PBEsol run on cubic double perovskite Sr₂AlTaO₆, under biaxial strain of +1.5% in the (110) plane finished: mean electron effective mass = 0.78 m_e
vdW-DF2 run on Bi1 In2 Ir1 O8 (#65), ε_biax = +1.6% in the (001) plane, all other strains zero finished: density of states within about 0.4 eV of the Fermi level = 0.267 states/eV per atom, spin polarisation near the Fermi level = 14.59 %, largest spin moment on one atom = 0.822 μB
PBEsol run on Ba2Bi2O5 (P21/c) finished: calculated band gap = 1.9 eV
mBJ run on Al1 Ga7 S8 (#156), ε_biax = +2% in the (0001) plane, all other strains zero finished: hole mass (harmonic mean over directions) = 1.246 m_e